formula	symmetry	system	experimental value	functional	remark	result
matlockite-type SrFCl	P4/nmm	+3% uniaxial strain along [100], other dimensions held	-	DFT (PBEsol)	-	hole conductivity effective mass (directional harmonic mean) 1.462 m_0; E_strain 4.213 meV per atom; uniaxial stress (+ tensile, − compressive) 2.552 GPa
monoclinic NiP2	C2/c	-	-	DFT (PBEsol)	doubtful: the gap is so narrow that the bands may be inverted	hole conductivity effective mass (directional harmonic mean) 0.114 m_0
In2B3N5	Fmm2, #42	under an applied pressure of 1.5 GPa	-	vdW-DF-cx	doubtful	hole conductivity effective mass (directional harmonic mean) 1.078 m_0
NaLaAsI	P4/mmm, #123	-	-	DFT (PBEsol)	doubtful: the gap is so narrow that the bands may be inverted	hole conductivity effective mass (directional harmonic mean) 0.168 m_0
Ti2Si3C5	P3m1, #156	-	-	DFT (r2SCAN)	-	hole conductivity effective mass (directional harmonic mean) 1.565 m_0
ZrTi3O8	P2	-1.6% uniaxial strain along [001]	-	DFT (PBEsol)	doubtful	hole conductivity effective mass (directional harmonic mean) 2.245 m_0
ordered Zr0.75Ti0.25O2	Amm2, #38	under an applied pressure of 12 GPa	-	DFT (LDA)	doubtful	hole conductivity effective mass (directional harmonic mean) 1.686 m_0
beta-K2CO3	C2/c	+1.5% uniaxial strain along [010], other dimensions held	-	DFT (PBE)	doubtful	hole conductivity effective mass (directional harmonic mean) 4.506 m_0
SnGe2O6	C2, #5	+1% (010) biaxial strain	-	DFT (PBE)	doubtful	hole conductivity effective mass (directional harmonic mean) 5.205 m_0
Al2InGaO6	P-6m2	-	-	DFT (r2SCAN)	doubtful	hole conductivity effective mass (directional harmonic mean) 1.666 m_0
Mg5ZnSe6	P4/mmm	-	-	PBE+U+D3(BJ)	-	hole conductivity effective mass (directional harmonic mean) 0.487 m_0; Voigt–Reuss–Hill shear modulus 46.89 GPa; Young's modulus (Voigt–Reuss–Hill average) 114.6 GPa; elastic stiffness constant C11 130.8 GPa; elastic stiffness constant C12 39.99 GPa
Li2CuClBr2	P3m1	-	-	DFT (PBE)	doubtful	hole conductivity effective mass (directional harmonic mean) 2.105 m_0
LiAg3Cl4	C2/m, #12	-	-	DFT (PBE)	doubtful	hole conductivity effective mass (directional harmonic mean) 0.991 m_0
MgZn2O3	R3	+0.8% biaxial strain in the (0001) plane	-	DFT (PBEsol)	-	hole conductivity effective mass (directional harmonic mean) 0.691 m_0; E_strain 0.849 meV per atom; direction-averaged in-plane stress σip (positive for tension) 1.580 GPa
ordered Ge0.5Si0.5O2	I4_1md, #109	+1% strain along the [110] axis, no transverse cell relaxation	-	revPBE+D3(BJ)	-	hole conductivity effective mass (directional harmonic mean) 1.364 m_0
NaBiTi2O6	P4mm, #99	+0.5% (001) biaxial strain	-	DFT (r2SCAN)	doubtful	hole conductivity effective mass (directional harmonic mean) 0.527 m_0
AlBN2	P3m1, #156	under an applied pressure of 16 GPa	-	mBJ	-	hole conductivity effective mass (directional harmonic mean) 0.931 m_0
ordered In0.8Al0.2P	R3m, #160	-	-	DFT (PBE)	-	hole conductivity effective mass (directional harmonic mean) 0.161 m_0
Al3Ta3N8	R-3m, #166	-	-	optB88-vdW	-	hole conductivity effective mass (directional harmonic mean) 0.663 m_0
Cd4SnSiO8	F-43m, #216	-	-	DFT (r2SCAN)	doubtful	hole conductivity effective mass (directional harmonic mean) 1.346 m_0
Nb2O5	Pmm2, #25	+3% (001) biaxial strain	-	DFT (PBE)	-	hole conductivity effective mass (directional harmonic mean) 1.923 m_0; E_strain 21.88 meV per atom; direction-averaged in-plane stress σip (positive for tension) 9.246 GPa
HfZr2TiSe8	Amm2, #38	-	-	DFT (PBE)	doubtful: the gap is so narrow that the bands may be inverted	hole conductivity effective mass (directional harmonic mean) 0.254 m_0
CrOBr	-	2D form	-	DFT (PBEsol)	-	hole conductivity effective mass (directional harmonic mean) 0.564 m_0; largest local magnetic moment (spin contribution) 2.377 Bohr magnetons
Mg4SnGeSi2N8	P1, #1	-	-	DFT (PBE)	doubtful	hole conductivity effective mass (directional harmonic mean) 2.591 m_0
ordered AlSe0.75S0.25	P3m1, #156	lattice fixed to that of Ga4Se3S	-	rev-vdW-DF2	-	hole conductivity effective mass (directional harmonic mean) 0.402 m_0
Hf2SnSiO8	I-4m2, #119	-	-	DFT (r2SCAN)	doubtful	hole conductivity effective mass (directional harmonic mean) 3.965 m_0
YInAlN3	P3m1, #156	-	-	DFT (r2SCAN)	-	hole conductivity effective mass (directional harmonic mean) 0.735 m_0
SrAl2TiO6	I-42m, #121	-	-	RPBE	-	hole conductivity effective mass (directional harmonic mean) 1.111 m_0
rutile TiO2	-	+2.25% [100]/[001] shear strain	unstrained TiO2 (anatase, I41/amd): hole mass = 0.8 m_e (298 K)	PW91	-	hole conductivity effective mass (directional harmonic mean) 3.314 m_0
ordered GeS0.25Se0.75	Cm, #8	-	-	rev-vdW-DF2	-	hole conductivity effective mass (directional harmonic mean) 0.414 m_0; E − E(Pm ordering) -0.656 meV per atom
InGa3Se2S2	P3m1, #156	-	-	PBE+D3(BJ)	-	hole conductivity effective mass (directional harmonic mean) 0.251 m_0
YScTaNbO8	P2, #3	under uniaxial strain of -2.4% in the [001] direction	-	DFT (r2SCAN)	-	hole conductivity effective mass (directional harmonic mean) 1.895 m_0; E_strain 5.056 meV per atom; uniaxial stress (+ tensile, − compressive) -5.296 GPa